Q: What does LAK give for Y2TiAlO6 (space group Fm-3m)?
A: The magnetic moment per atom is 0.1 μ_B/atom.

Q: What does PBEsol give for HfLiTeSe (space group R3m) (at 8 GPa)?
A: The volume per atom is 19 Å^3/atom.